Computed values

Cu3Te2 (R32, no. 155) / DFT-LDA / volume 18.5 Å³ per atom
Mn2CoGe (F-43m, no. 216) / r²SCAN+rVV10 (remark: doubtful: the run may have ended in a false, metastable or unconverged electronic or spin state) / density of states within about 0.2 eV of the Fermi level 0.543 states/eV per atom / mean Fermi velocity 3.811 10⁵ m/s / spin polarisation near the Fermi level -31.02 % / largest spin moment on one atom 3.792 μB
GaBP2 (P-4m2, no. 115), -1.2% biaxial strain in the (110) plane / DFT-LDA / volume 15.0 Å³ per atom
BaRhO6I (P312, no. 149) / r²SCAN+D3(BJ) (remark: without LO-TO splitting) / highest zone-center phonon 669 cm⁻¹
CaPbScIn (F-43m, no. 216) / DFT-LDA (remark: without LO-TO splitting) / highest zone-center phonon 189 cm⁻¹
WAlO4 (C2/m, no. 12) / PET-MAD-S 1.6+D3(BJ) (machine-learned potential) (remark: without LO-TO splitting) / highest zone-center phonon 898 cm⁻¹
Cd4S3Se (Pmm2) / HISS / calculated smallest direct gap 2.271 eV
Cs2ZrBrCl5 (Cm, no. 8) / PET-OMAD-S (machine-learned potential) / bulk modulus 12 GPa
HfPbSi2O8 (I-4m2, no. 119) / DFT (PBEsol) / volume 11.2 Å³ per atom
Sr2ZrSnO6 (Pm, no. 6) / r2SCAN meta-GGA (remark: doubtful) / hole mass (harmonic mean over directions) 4.111 m_e
Pd4Sn (Cmmm, no. 65) / HSE06 hybrid DFT / elastic Debye temperature 248.1 K
TiPtGe (P-6m2, no. 187) / r2SCAN meta-GGA (remark: doubtful) / mean Fermi velocity 2.725 10⁵ m/s
SrCa3Sn2O8 (Pm, no. 6) / r²SCAN+rVV10 / volume 13.3 Å³ per atom
BeCd2SSe2 (P3m1, no. 156) / r2SCAN meta-GGA / formation energy -0.52 eV per atom
LaRh2Si2N (I4/mmm, no. 139) / DFT (PBEsol) / resistivity times mean free path, ρλ (in the basal plane) 14.96 10⁻¹⁶ Ω m² / resistivity times mean free path, ρλ (along c) 15.33 10⁻¹⁶ Ω m² / Poisson's ratio (Hill average) 0.308 / longitudinal speed of sound in a polycrystal 6.218 km/s / transverse speed of sound in a polycrystal 3.273 km/s / elastic Debye temperature 435.9 K
V2WMo (Fm-3m, no. 225), at 3 GPa / r2SCAN meta-GGA / volume 14.2 Å³ per atom
aluminium antimonide (AlSb), +0.75% shear strain between [110] and [001] / evGW0@r²SCAN / calculated band gap 1.95 eV; vs lab value: unstrained AlSb (F-43m): band gap 1.65 eV (300 K)
CaPdO3 (Cmcm, no. 63) / r2SCAN meta-GGA (remark: doubtful) / static dielectric constant 14.9
Mg2CaBN3 (P63/mmc) / LAK / volume 14.6 Å³ per atom
CaRhSi3 (I4mm, no. 107) / DFT (PBEsol) / elastic constant C33 192.8 GPa / elastic constant C44 49.45 GPa / Drude plasma energy (mean over directions) 4.455 eV / Drude plasma energy (in the basal plane) 4.277 eV / Drude plasma energy (along c) 4.793 eV / resistivity times mean free path, ρλ (mean over directions) 15.17 10⁻¹⁶ Ω m²
TiRhCu2 (I4/mmm, no. 139) / r2SCAN meta-GGA / volume 13.0 Å³ per atom
K2Au2ICl3 (Cm, no. 8) / HSE06 hybrid DFT / calculated band gap 4.34 eV
InAlSb2 (I-42d, no. 122) / DFT-LDA / calculated smallest direct gap 0.318 eV
Y2In2Se5S (Cm, no. 8) / PET-OMat-S+D3(BJ) (machine-learned potential) (remark: without LO-TO splitting) / highest zone-center phonon 280 cm⁻¹